Calculated properties

According to r2SCAN with spin–orbit coupling, FeNiSb2Ti2 (space group R3m, #160) has a bandgap (r2SCAN, SOC included) of 1.09 eV.
According to r2SCAN with spin–orbit coupling, CdCs2F6Li2 (space group C2/m, #12) has a bandgap (r2SCAN, SOC included) of 5.93 eV.